| crystal | space group | case | functional | remark | isotropic ⁹¹Zr hyperfine coupling a [MHz] |
|---|---|---|---|---|---|
| baddeleyite (ZrO<sub>2</sub>) | - | complex formed by a nitrogen-for-oxygen substitution and a gallium-for-zirconium substitution (N<sub>O</sub>–Ga<sub>Zr</sub>), charge +1, spin 1/2, on the O site with 3 Zr at a mean 2.09 Å, about C1 symmetry, nucleus: Zr with 7 O at 2.02 to 2.37 Å, 3.29 Å from the atom with the most spin | r²SCAN on HSE06 geometries | this charge is never the stable one; the isotropic part is numerically unsure by about 3 MHz; the isotropic part lacks core polarization; in a test radical the isotropic part was over 25% off the all-electron value | -8.35 |
| ordered Hf<sub>0.5</sub>Zr<sub>0.5</sub>O<sub>2</sub> | Pc, monoclinic | complex formed by a tungsten-for-hafnium substitution and an aluminum-for-zirconium substitution (W<sub>Hf</sub>–Al<sub>Zr</sub>), polar orthorhombic phase, Hf and Zr in alternate (001) planes, charge -2, spin 3/2, about C1 symmetry, nucleus: Zr with 7 O at 2.02 to 2.41 Å, 3.06 Å from the atom with the most spin | DD-PBE0 on HSE06 geometries | hardly checked against measurements for such a metal; the isotropic part is numerically unsure by about 3 MHz; the isotropic part lacks core polarization | 5.26 |